Task: estimate the DFT-r2SCAN result for trigonal Ta₄Hg₂C₃ (P3̄m1, No. 164).
Answer: D_calc 15.09 g/cm³, crystal binding energy relative to isolated atoms 6.64 eV atom⁻¹ and total DOS at the Fermi energy 0.308 per eV per atom

Q: What does r²SCAN+rVV10 give for Hf2Bi (C2/m) (no spin)?
A: The D_calc is 13.38 g/cm³, the crystal binding energy relative to isolated atoms is 5.52 eV atom⁻¹ and the total DOS at the Fermi energy is 0.38 per eV per atom.

Q: What does DFT-r2SCAN give for tetragonal Pt₃PbB (P4mm, No. 99)?
A: The D_calc is 16.35 g/cm³, the formation energy with respect to competing phases is 101 meV atom⁻¹, the crystal binding energy relative to isolated atoms is 5.38 eV atom⁻¹ and the total DOS at the Fermi energy is 0.39 per eV per atom.

Task: estimate the r²SCAN+rVV10 result for tetragonal Tl₃IBr₂ (P4/mmm, No. 123).
Answer: D_calc 7.62 g/cm³, formation energy with respect to competing phases 9 meV atom⁻¹ and crystal binding energy relative to isolated atoms 2.78 eV atom⁻¹

Q: What does r²SCAN+rVV10 give for YNiBi (P4/nmm)?
A: The D_calc is 8.97 g/cm³, the crystal binding energy relative to isolated atoms is 4.55 eV atom⁻¹ and the total DOS at the Fermi energy is 0.256 per eV per atom.

Task: estimate the r²SCAN+rVV10 result for triclinic RbBi₂Br₇ (P1̄, No. 2).
Answer: D_calc 5.05 g/cm³, formation energy with respect to competing phases 6 meV atom⁻¹ and crystal binding energy relative to isolated atoms 2.70 eV atom⁻¹

Task: estimate the DFT-PBE result for LaThTc4 (P-3m1).
Answer: D_calc 10.79 g/cm³, formation energy with respect to competing phases 53 meV atom⁻¹, crystal binding energy relative to isolated atoms 6.37 eV atom⁻¹ and total DOS at the Fermi energy 1.15 per eV per atom

Q: What does DFT-r2SCAN give for orthorhombic LaNiGe (Pnma, No. 62)?
A: The D_calc is 7.67 g/cm³, the formation energy with respect to competing phases is 60 meV atom⁻¹, the crystal binding energy relative to isolated atoms is 4.86 eV atom⁻¹ and the total DOS at the Fermi energy is 0.67 per eV per atom.

Task: estimate the DFT-r2SCAN result for tetragonal LaGa₂ (I4₁/amd, No. 141).
Answer: D_calc 6.48 g/cm³, crystal binding energy relative to isolated atoms 4.00 eV atom⁻¹ and total DOS at the Fermi energy 0.574 per eV per atom

Q: What does DFT-r2SCAN give for K3VO4 (P213)?
A: The D_calc is 2.73 g/cm³, the formation energy with respect to competing phases is 17 meV atom⁻¹ and the crystal binding energy relative to isolated atoms is 4.68 eV atom⁻¹.

Q: What does DFT-r2SCAN give for orthorhombic TcPd₉CAs (Pmm2, No. 25)?
A: The D_calc is 10.67 g/cm³, the crystal binding energy relative to isolated atoms is 4.51 eV atom⁻¹ and the total DOS at the Fermi energy is 0.489 per eV per atom.

Task: estimate the r²SCAN+rVV10 result for ZrPdPt (I4mm).
Answer: D_calc 12.66 g/cm³, formation energy with respect to competing phases 69 meV atom⁻¹, crystal binding energy relative to isolated atoms 6.44 eV atom⁻¹ and total DOS at the Fermi energy 0.51 per eV per atom

Task: estimate the DFT-r2SCAN result for kalsilite (KAlSiO₄) (P6₃, No. 173).
Answer: D_calc 2.61 g/cm³, formation energy with respect to competing phases -52 meV atom⁻¹ and crystal binding energy relative to isolated atoms 5.95 eV atom⁻¹
Experimentally, it has a density of 2.61 g/cm³ (kalsilite, hexagonal, specific gravity of mineral).

Task: estimate the DFT-r2SCAN result for tetragonal TmAgS₂ (I4₁md, No. 109).
Answer: D_calc 6.66 g/cm³ and formation energy with respect to competing phases 18 meV atom⁻¹

Task: estimate the DFT-r2SCAN result for rhombohedral lanthanum lutetium oxide (R3c, No. 161).
Answer: D_calc 8.01 g/cm³, formation energy with respect to competing phases 22 meV atom⁻¹ and crystal binding energy relative to isolated atoms 7.12 eV atom⁻¹

Task: estimate the DFT-r2SCAN result for orthorhombic LuCo₂SiC (Cmcm, No. 63).
Answer: D_calc 8.94 g/cm³, formation energy with respect to competing phases -41 meV atom⁻¹, crystal binding energy relative to isolated atoms 5.78 eV atom⁻¹ and total DOS at the Fermi energy 0.31 per eV per atom

Q: What does r²SCAN+rVV10 give for cubic LiSrF₃ (Pm3̄m, No. 221)?
A: The D_calc is 4.60 g/cm³ and the crystal binding energy relative to isolated atoms is 5.07 eV atom⁻¹.

Q: What does DFT-r2SCAN give for tetragonal TiTa₃Cu₂ (P4mm, No. 99)?
A: The D_calc is 12.62 g/cm³, the crystal binding energy relative to isolated atoms is 6.04 eV atom⁻¹ and the total DOS at the Fermi energy is 0.805 per eV per atom.

Task: estimate the DFT-r2SCAN result for orthorhombic ThTcSi (Pnma, No. 62).
Answer: D_calc 10.15 g/cm³, formation energy with respect to competing phases -10 meV atom⁻¹, crystal binding energy relative to isolated atoms 6.27 eV atom⁻¹ and total DOS at the Fermi energy 0.73 per eV per atom

Q: What does DFT-r2SCAN give for orthorhombic La₂Pt (Pnma, No. 62)?
A: The D_calc is 8.20 g/cm³, the formation energy with respect to competing phases is 75 meV atom⁻¹, the crystal binding energy relative to isolated atoms is 5.36 eV atom⁻¹ and the total DOS at the Fermi energy is 0.85 per eV per atom.

Task: estimate the DFT-r2SCAN result for tetragonal Zr₂Co₂PbBi (P4̄m2, No. 115).
Answer: D_calc 9.97 g/cm³, formation energy with respect to competing phases 60 meV atom⁻¹, crystal binding energy relative to isolated atoms 4.60 eV atom⁻¹ and total DOS at the Fermi energy 0.99 per eV per atom

Q: What does DFT-r2SCAN give for tetragonal SrNdGaO₄ (I4mm, No. 107)?
A: The D_calc is 6.68 g/cm³ and the formation energy with respect to competing phases is 4 meV atom⁻¹.

Q: What does r²SCAN+rVV10 give for trigonal TiGe₂N₄ (P3̄m1, No. 164)?
A: The D_calc is 5.28 g/cm³ and the crystal binding energy relative to isolated atoms is 5.30 eV atom⁻¹.

Task: estimate the DFT-r2SCAN result for tetragonal Mg₂Ir₂Al (I4/mmm, No. 139).
Answer: D_calc 9.98 g/cm³, formation energy with respect to competing phases 19 meV atom⁻¹, crystal binding energy relative to isolated atoms 4.91 eV atom⁻¹ and total DOS at the Fermi energy 0.17 per eV per atom

Task: estimate the DFT-r2SCAN result for hexagonal RaSrO₂ (P6₃/mmc, No. 194).
Answer: D_calc 7.25 g/cm³, formation energy with respect to competing phases 30 meV atom⁻¹ and crystal binding energy relative to isolated atoms 4.96 eV atom⁻¹

Task: estimate the r²SCAN+rVV10 result for trigonal Cd₂OCl₂ (P3̄m1, No. 164).
Answer: D_calc 5.41 g/cm³ and crystal binding energy relative to isolated atoms 2.93 eV atom⁻¹

Q: What does DFT-r2SCAN give for triclinic Na₆Li₁₄Si₅O₂₀ (P1, No. 1)?
A: The D_calc is 2.48 g/cm³, the formation energy with respect to competing phases is 47 meV atom⁻¹ and the crystal binding energy relative to isolated atoms is 4.86 eV atom⁻¹.

Q: What does DFT-PBEsol give for trigonal thorium ditelluride (P3̄m1, No. 164)?
A: The D_calc is 6.96 g/cm³.

Q: What does r²SCAN+rVV10 give for orthorhombic Cs₂PdPt₂S₄ (Fddd, No. 70)?
A: The D_calc is 6.30 g/cm³, the formation energy with respect to competing phases is -5 meV atom⁻¹ and the crystal binding energy relative to isolated atoms is 4.28 eV atom⁻¹.

Q: What does DFT-PBE give for trigonal LaYRu₃Ir (P3̄m1, No. 164)?
A: The D_calc is 10.79 g/cm³, the formation energy with respect to competing phases is 33 meV atom⁻¹, the crystal binding energy relative to isolated atoms is 6.35 eV atom⁻¹ and the total DOS at the Fermi energy is 0.92 per eV per atom.

Task: estimate the DFT-r2SCAN result for LiCl·H2O (P2/c).
Answer: D_calc 1.80 g/cm³, formation energy with respect to competing phases -18 meV atom⁻¹ and crystal binding energy relative to isolated atoms 3.55 eV atom⁻¹
When LiCl(H2O) (phase not stated) is measured, the density is 1.78 g/cm³ (298 K).

Task: estimate the r²SCAN+rVV10 result for cubic Pd₃H₄ (Fm3̄m, No. 225).
Answer: D_calc 7.74 g/cm³, crystal binding energy relative to isolated atoms 3.21 eV atom⁻¹ and total DOS at the Fermi energy 0.214 per eV per atom